Computed values

crystal, symmetry, case, method, remark, result
alpha-quartz SiO₂, P3₂21, "substitutional Tc on the Si site, net spin 1 μB at charge +2 and 2 μB at charge +1", DFT-r2SCAN, this method missed its lab check, double donor level (2+/1+) above E_v 0.11 eV; double donor level (2+/1+) below E_c 6.49 eV
amorphous 3:1:1 indium-gallium-zinc oxide, -, "O atom (bonded to 3 In; 2.78 Å from the defect) at interstitial H (charge -1; as a hydroxyl; nearest metals Ga at 2.5 Å, In at 2.6 Å, In at 2.6 Å, Ga at 2.6 Å and In at 3.1 Å)", LAK on r2SCAN geometries, "such values missed their lab check; a learned potential made the glass; metals trap two of the electrons, and in HSE06 such forms are almost never as stable as charge +1", ¹⁷O quadrupolar coupling constant C_Q 3.27 MHz
MoCl₄ on Si-terminated Mo₃Si(110) with 7.4 Cl atoms per nm² preadsorbed, -, 1.35 nm² cell, rev-vdW-DF2, "this method missed its lab check on clean surfaces; the layer rearranges into a higher form than its reference, and a lower one may exist; it may split as it lands", adsorption energy difference from the bare surface (positive if weaker) 2.62 eV
amorphous 1:4:1 indium-gallium-zinc oxide, -, "O atom (bonded to 3 Ga; 3.65 Å from the defect) (the higher in coupling of 2 such) at an O vacancy holding two H (charge +2; as one H on metal and a hydroxyl; the missing O was bonded to 2 Ga and 1 Zn; nearest metals Ga at 1.9 Å, Ga at 2.2 Å, Zn at 2.6 Å, Ga at 3.0 Å and Ga at 3.6 Å)", LAK on r2SCAN geometries, such values missed their lab check; a learned potential made the glass, ¹⁷O quadrupolar coupling constant C_Q 5.79 MHz
monoclinic HfO₂, -, "Mg–H complex (Mg_Hf–Hᵢ), net spin 1 μB at charge 0 and 0 μB at charge -1", DD-r2SCAN, one charge is never the lowest (negative U); from an extrapolated curve; such values missed their lab check, "reorganisation energy λ for q = 0, starting at the q = -1 equilibrium geometry 1.28 eV; Huang–Rhys factor in charge state 0, starting from the geometry of charge state -1 39"
gas-phase RuCl₂(CO)₃···Al(CH₃)₃ adduct formed prior to ligand exchange to Ru(CH₃)Cl(CO)₃ and Al(CH₃)₂Cl, -, singlet, ωB97X-D3(BJ), -, distance between the Ru and Cl atoms whose bond is broken in the reaction 2.34 Å; ruthenium-chlorine bond order from Mayer analysis for the bond that the reaction breaks 0.78; distance between the Al and C atoms whose bond is broken in the reaction 1.98 Å; aluminum-carbon bond order from Mayer analysis for the bond that the reaction breaks 1.01; Ru–C distance (bond formed in the reaction) 4.02 Å; Mayer bond order of the new Ru–C bond made by the reaction 0.00
hexagonal MoP, P-6m2, Mnᵢ diffusion, optB86b-vdW on r2SCAN geometries, -, m_Mn at the TS 1.45 μ_B
amorphous 1:3:2 indium-gallium-zinc oxide, -, "O atom (neighbours Ga at 1.78 Å (which has 4 O), Zn at 1.91 Å (5 O), Zn at 1.93 Å (3 O); 2.75 Å from the defect) at an O vacancy holding one H (charge -1; as H on metal; the missing O was bonded to 2 Ga and 1 Zn; nearest metals Ga at 1.5 Å, Ga at 1.7 Å, Zn at 2.3 Å, Ga at 3.2 Å and Ga at 3.3 Å)", LAK on r2SCAN geometries, "such values missed their lab check; a learned potential made the glass; metals trap two of the electrons, and in HSE06 such forms are almost never as stable as charge +1", ¹⁷O quadrupolar coupling constant C_Q 3.77 MHz; asymmetry parameter of the nuclear quadrupole interaction 0.39
"2H-WSe₂:F (P63/mmc, [F] = 3.2×10²⁰ cm⁻³, 1% of Se sites)", -, "bulk layered crystal, periodic array of neutral dopants, at the undoped r2SCAN+rVV10 lattice, site symmetry m, no spin-orbit coupling", r2SCAN on r2SCAN+rVV10 geometries, "not checked against measurements; another form is close in energy, and other methods may prefer it", "doped-to-undoped conduction band velocity ratio at the filling level for one electron per dopant, corrected for supercell band folding 0.80; Bloch character of the unfolded conduction band at the filling level for one electron per dopant atom 69 %; F-projected weight of the conduction band at the E_F expected for one electron per dopant 1.4 %; host CB weight on the substitution site before doping (at E_F for one electron per dopant) 0.3 %"
amorphous In-Ga-Zn oxide (In:Ga:Zn = 3:2:1), -, O atom (of those within 4 Å) whose 1s level changes most at an O vacancy holding one H (charge +1), HSE06 ΔSCF on r2SCAN geometries, not checked against measurements; a learned potential made the glass; some sites include a lasting rearrangement of the glass, 1σ scatter in ΔE_B(O 1s) over 25 sites 0.57 eV
reaction of Ta(CH₃)₃Cl₂ with HBr to form Ta(CH₃)₃BrCl and HCl in the gas phase, -, -, CCSD(T)//ωB97X-D3(BJ), the same calculation in ωB97M-V missed its lab check on transition metals' reaction enthalpies, H(products) − H(reactants) at 298 K 1.0 kJ mol⁻¹
"3C-SiC(001)-2x1, H-covered except at the site", -, "reaction B(CH3)3(g) → B(CH3)2* + CH3* (dissociative adsorption) at the two atoms of one dimer (bare Si and bare Si), 1.52 nm² cell", r2SCAN+rVV10, this method missed its lab check on barriers; a lower path may exist, "barrier height referenced to the adsorbed state 0.11 eV; ΔE‡ measured from the infinitely separated reactants -0.43 eV; reverse activation energy from an intermediate 2.28 eV; overall reaction barrier, maximum energy rise from any state to a subsequent state 0.11 eV"
the gas-phase dissociative ionization e⁻ + TaCl4(OH) → TaCl3(OH) + Cl⁺ + 2 e⁻, -, -, CCSD(T)//ωB97X-D3(BJ), not checked against measurements, thermochemical threshold at 0 K 16.72 eV
reaction of Al(CH₃O)₂Cl with CH₃OH to form Al(CH₃O)₃ and HCl in the gas phase, -, -, PW6B95-D3(BJ)//ωB97X-D3(BJ), -, H(products) − H(reactants) at 298 K 26.7 kJ mol⁻¹
thermal ALD of Rh on Rh(211) using CpRh(butadiene) followed by O₃, -, "doses: 10 Pa for 2 s then 100 Pa for 10 s, with 5 s purges", a mean-field microkinetic model on r2SCAN+rVV10//rev-vdW-DF2 (worse than guessing on published processes), "this model missed its lab check; every site acts as a step edge in the model; the precursor already loosens a ligand as it lands; the model has no sink for the precursor's carbon, so any that stays limits growth; crowding rests on a rough rule; saturation is unsure, as dense layers rebuild the surface; the slab's lower magnetic state isn't used", "minimum temperature of the ALD window, scanned from 50 to 400 °C 400 °C"
amorphous form of In₂O₃, -, "O atom (bonded to 4 In; 3.76 Å from the defect) at interstitial H (charge -1; as a hydroxyl; nearest metals In at 2.6 Å, In at 2.7 Å, In at 2.7 Å, In at 2.8 Å and In at 2.9 Å)", DFT-r2SCAN, "such values missed their lab check; a learned potential made the glass; it may ionize in a larger cell; metals trap two of the electrons, and in HSE06 such forms are almost never as stable as charge +1; includes a lasting rearrangement of the glass", ¹⁷O quadrupolar coupling constant C_Q 2.75 MHz; asymmetry parameter of the nuclear quadrupole interaction 0.56
interstitial Ir atom in borosilicate glass with a B:Si ratio of 4:15, -, mean over cells' lowest sites, HSE06 on r2SCAN geometries, not checked against measurements; the glass is a bond-switching model, double donor level (2+/1+) above E_v 1.94 eV; donor level (1+/0) above E_v 3.24 eV; acceptor level (0/1-) above E_v 5.17 eV
Ga at the Σ13 (320)[001] symmetric tilt grain boundary in fcc Cu, -, one solute atom per 0.69 nm², DFT-r2SCAN, only its sign was checked against measurements, "solute-induced change in the work of separation per solute atom in the Rice-Wang model, lowest-energy site on either fracture surface (negative = embrittling) -0.31 eV; ΔW_sep per unit area with the solute on its preferred fracture surface, at the most stable site -0.07 J m-2"
clean GaAs(110) with adsorbed H₂O₂, -, "coverage 0.74 per nm², intact", HSE06-D3//r2SCAN+rVV10, "the same calculation in r2SCAN+rVV10 missed its lab check; at best metastable, as a reacted form is lower in r2SCAN+rVV10", E_ad (negative values indicate attraction to the surface) -0.86 eV
monoclinic Ga₂O₃, -, "F–Ti complex (F_O–Ti_Ga), charge +1, spin 1/2, on the O site with 3 Ga at a mean 1.91 Å and the Ga site with 6 O at a mean 2.00 Å, about C1 symmetry, nucleus: Ga with 4 O at 1.83 to 1.88 Å, 3.45 Å from the atom with the most spin", PBEsol on HSE06 geometries, -, ⁶⁹Ga nuclear quadrupole coupling eQV_zz/h 18.7 MHz; Voronoi atomic spin population ρ 0.002 electrons
shorted FeCAP made of (001)-oriented Pca21 Hf₀.₅Zr₀.₅O₂ and W(110) electrodes, -, "8 cation planes thick, ordered alloy, bcc W strained to fit the film, abrupt single-domain model, polarization counted from cubic fluorite, with Nb in place of all the outermost cations and 1/2 O added for each outermost cation at its top interface, at the bottom electrode", r2SCAN+rVV10, this method missed its lab check; includes any change in the interface's bonding, n-type SBH difference between polarization states (away from minus toward the electrode) -0.51 eV; effective screening length -0.040 Å
Al₂O₃ film on the Al₀.₂₅Ga₀.₇₅N(0001) substrate, -, Al atom (bonded to 4 O at 1.77 to 1.88 Å; 2.0 Å from the defect's centre; 2.8 Å into the amorphous Al2O3 from the interface at the Ga face (0001) of Al0.25Ga0.75N) at an O vacancy (charge +1; spin moment 1 μB; 3.0 Å into the amorphous Al2O3 from the interface at the Ga face (0001) of Al0.25Ga0.75N) in a stack, PBEsol ΔSCF on HSE06 geometries, atoms' shifts narrowly missed their lab check; one small model of the interface; the glass has partly ordered; the frozen core made Al's shifts 12% off in test molecules; includes this model's interface dipole, "initial-state Al 2p CLS vs. the mean line of the defect-free Al₀.₂₅Ga₀.₇₅N interior 0.53 eV; screening contribution to the Al 2p core-level shift, referenced to the average inside the Al₀.₂₅Ga₀.₇₅N without the defect 0.20 eV"
amorphous 2:3:1 indium-gallium-zinc oxide, -, "O atom (bonded to 2 In and 1 Ga at 1.88 to 2.14 Å), defect-free, quenched sample 4", r2SCAN with semicore states, such values missed their lab check; a learned potential made the glass, ¹⁷O quadrupolar coupling constant C_Q 6.25 MHz
gaseous InMe(O2CH), -, name: (formato)(methyl)indium, binary-encounter-Bethe (BEB) theory on Hartree-Fock orbitals with an ωB97M-V threshold, this method missed its lab check, maximum total electron-impact ionization cross section 11.2 Å²